Simulation summary

At the rev-vdW-DF2//r2SCAN+rVV10 level, the reaction Zr(OiPr)2* + F* + iPrOH(g) → Zr(OiPr)3* + HF(g) at a top Zr atom (originally bonded to 6 F; already out on the surface, 6.4 Å from its lattice site) on fluorinated monoclinic ZrO2(-111), with 18.0 F per nm² (in a rebuilt form of the surface, 1.33 nm² cell) (remark: not checked against measurements; includes a rearrangement of the surface; the surface has many rebuilt forms, and lower ones may exist; the surface is metastable, as it has a lower form) shows a reaction energy of the ligand's uptake of 0.05 eV.
At the rev-vdW-DF2//r2SCAN+rVV10 level, the reaction HfH2* + F* + SiH4(g) → HfH3* + SiH3F(g) at the added Hf atom (originally bonded to 6 F) on HfF₄(100) + 1 HfF₄ unit (periodic surface cell, 1.52 nm² in area) (remark: not checked against measurements) shows a reaction energy of the ligand's uptake of 0.83 eV.